Calculated properties

A defect pair of a gallium vacancy and an aluminum atom occupying a gallium lattice site in wurtzite gallium nitride (charge -2, C1 symmetry, local vibrational mode: the 3rd highest of 5 found about its light atoms, in a phonon gap) was studied in r2SCAN, where its modal KE fraction (N neighbour, 1.80 Å from defect Al) equals 0.35, its KE(defect Al)/KE(mode) equals 0.27, its fractional contribution of a nearby gallium atom to the kinetic energy of the mode (greater of 2 such contributions) equals 0.09, its normalised kinetic energy distribution (KED) weight of the Ga atom contributing less to the mode out of 2 nearby equals 0.08, its squared amplitude of the normalized mass-weighted eigenvector on a N atom close to the defect equals 0.03 and its modal KE fraction (N neighbour, 1.91 Å from defect Al) equals 0.02.